First-principles data

We ran HSE on the (La<sub>Zr</sub>–v<sub>O</sub>) defect complex in ZrSiO<sub>4</sub> (space group I4<sub>1</sub>/amd, #141) (charge 0, spin 1/2, about Cs symmetry, nucleus: O with 1 Si at 1.63 Å and 2 Zr at 2.13 to 2.34 Å, 3.3 Å from the atom with the most spin, mean of 2 alike) (remark: this charge is never the stable one) and found that its principal ¹⁷O hyperfine value (smallest in size) is -2.26 MHz, its principal ¹⁷O hyperfine value (middle in size) is -2.42 MHz, its principal ¹⁷O hyperfine value (largest in size) is -7.59 MHz and its core-polarization part of the isotropic ¹⁷O hyperfine coupling is 1.20 MHz. When a Sb atom (in C2H7NOSb; bonded to O and N, and to O of the surface) of the adsorbed product of the step O-Sb(NMe2)2* + H2O → O-Sb(NMe2)(OH)* + HNMe2 (earlier: Sb(NMe2)3 binds at O-H and loses NMe2 as HNMe2) on low-cristobalite SiO<sub>2</sub> (101) facet terminated by single silanols at 4.9/nm² (adsorbate coverage of 0.61 per nm²) is calculated with r²SCAN+rVV10 (remark: the product may have lower forms), the bond length Sb-O is 1.98 Å, the bond length Sb-N is 2.04 Å, the bond length Sb-O (to the surface) is 1.95 Å and the height above the adsorbate-free surface's top heavy atom is 1.4 Å. When the reaction of HF with Cd(OH)(SH)(H<sub>2</sub>O)<sub>2</sub> in water to give H<sub>2</sub>S and CdF(OH)(H<sub>2</sub>O)<sub>2</sub> (un-ionized molecules at 1 M in pure water, without explicit solvation) is calculated with ωB97M-V/SMD//B3LYP-D4 (remark: checked against only a few measurements; the continuum hydrates HF too weakly), the Gibbs energy of reaction at 25 °C is 23.5 kJ/mol and the electronic energy of reaction is 30.0 kJ/mol. When the entrance-channel complex of the gas-phase RuCl₂(CO)₃ + SiCl₃ → RuCl(CO)₃ + SiCl₄ abstraction (doublet state) is calculated with ωB97X-D3(BJ), the entropy at 298 K and 1 bar relative to the separated reactants is -179.0 J/(mol K), the Ru-Si distance (additional bond between the two reactants) is 2.39 Å, the Ru-Si Mayer bond order (additional bond between the two reactants) is 0.88, the total Hirshfeld charge on the first reactant's atoms is 0.12 e and the net spin population on the first reactant's atoms is 0.92. When the V_Si–Ar complex in RhSi (space group Pnma, #62) (Ar with 6 Rh and 4 Si neighbors, including vacancy formation, chemical potentials from gaseous Ar and pure Si) is calculated with PBEsol on rescaled r²SCAN geometries (remark: not checked against measurements), the solution energy (without zero-point energy) is 7.62 eV and the solution energy (with zero-point energy from r2SCAN) is 7.66 eV. We ran rev-vdW-DF2 on the band of the rock of CH3 bonded to N (the 2nd highest in wavenumber of 3 such; one mode per cell) at the reacting site after the step N-Hf(NH2)(NMe2)2* + NH3 → N-Hf(NH2)2(NMe2)* + HNMe2 (earlier: Hf(NMe2)4 binds at N-H and loses NMe2 as HNMe2, then NH3 replaces the grafted group's NMe2 with NH2, releasing HNMe2) on β-Si<sub>3</sub>N<sub>4</sub>(0001) with NH<sub>2</sub> and NH coverages of 6.0 and 6.0 nm⁻² (computational cell 1.5 nm² in area) (remark: not checked against measurements; the product may have lower forms) and found that its infrared intensity (per cell, field normal to the surface) is 2.3 km/mol. When a metal with a share of the trapped electrons at an O vacancy holding one H (charge -1; with two electrons trapped on metals) in indium zinc oxide (amorphous, 5 In per 1 Zn) is calculated with LAK ΔSCF on r²SCAN geometries (remark: not checked against measurements; a learned potential made the glass; without the cell's charged background, about 0.2 eV higher per unit of positive charge; most sites may ionize in a larger cell; some sites aren't minima in HSE06; most sites are probably less stable than at charge +1), the core-level In 3d binding-energy shift (relative to its element's mean in the defect-free film, mean over 21 sites where that is In) is -0.33 eV, the core-level In 3d binding-energy shift (relative to its element's mean in the defect-free film, lowest of 21 sites where that is In) is -0.77 eV, the core-level In 3d binding-energy shift (relative to its element's mean in the defect-free film, highest of 21 sites where that is In) is 0.15 eV, the core-level In 3d binding-energy shift (relative to its element's mean in the defect-free film, mean over the 5 sites where it's bonded to 3 O) is -0.23 eV and the core-level In 3d binding-energy shift (relative to its element's mean in the defect-free film, mean over the 12 sites where it's bonded to 4 O) is -0.36 eV. We ran GGA-PBEsol on the band of the antisymmetric Ir-O stretch of O bonded to three Ir (2 modes per cell) at the reacting site after the step OH* → O* + H* (earlier: OH is adsorbed alone) on clean (111) surface of iridium (computational cell 1.0 nm² in area) (remark: not checked against measurements; the product may have lower forms) and found that its infrared intensity (per cell, field normal to the surface) is 0.0 km/mol. We ran r²SCAN+rVV10 on a shorted capacitor of tetragonal (P4mm) PbZr0.5Ti0.5O3 (001) between Cu(001) electrodes (16 cation planes thick, ending in (Zr,Ti)O2 below and PbO above, ordered alloy, fcc Cu strained to fit the film, single domain, polarized away from the top interface, planes counted from the interface that the polarization points away from) (remark: not checked against measurements; an interface reacted) and found that its mean cation Bader charge in cation plane 1 is 1.28 e, its mean cation Bader charge in cation plane 2 is 2.44 e, its mean cation Bader charge in cation plane 3 is 1.40 e, its mean cation Bader charge in cation plane 4 is 2.47 e, its mean cation Bader charge in cation plane 5 is 1.40 e and its mean cation Bader charge in cation plane 6 is 2.46 e. When an O atom (neighbours Ga at 1.96 Å (which has 4 O), Zn at 2.02 Å (4 O), Ga at 2.07 Å (4 O), Zn at 2.10 Å (4 O); 2.48 Å from the defect) at an O vacancy (charge +2; the missing O was bonded to 1 Ga and 3 Zn; nearest metals Ga at 2.1 Å, Zn at 2.3 Å, Zn at 2.4 Å, Zn at 2.5 Å and Zn at 3.2 Å) in gallium zinc oxide (amorphous, 1 Ga per 2 Zn) is calculated with r²SCAN with a full core hole (remark: such values missed their lab check; a learned potential made the glass), the shift of the onset of the O K-edge absorption (relative to the same atom without the defect) is 0.04 eV and the shift of the centroid of the O K-edge absorption (relative to the same atom without the defect) is -0.23 eV. We ran RPBE//rev-vdW-DF2 on Al(CH<sub>3</sub>)Cl<sub>2</sub> on Al/Ru-terminated RuAl(110) (remark: the same calculation in rev-vdW-DF2 missed its lab check) and found that its adsorption energy (negative if bound) is -1.07 eV and its formation energy (against Al(s), CH4(g), HCl(g) and H2(g)) is -2.49 eV. When an O atom (bonded to 3 In; 3.04 Å from the defect) at an O vacancy with one H 4.0 Å away (charge -1; as H on metal; the missing O was bonded to 4 In; the metals nearest to the vacant site are In at 1.7 Å, In at 1.9 Å, In at 2.0 Å, Zn at 3.7 Å and Ga at 3.8 Å) in a-In–Ga–Zn–O with cation ratio In:Ga:Zn = 4:1:1 is calculated with HSE06 on r²SCAN geometries (remark: such values missed their lab check; a learned potential made the glass; metals trap two of the electrons, and in HSE06 such forms are almost never as stable as charge +1), the quadrupole coupling C_Q of ¹⁷O is 5.94 MHz.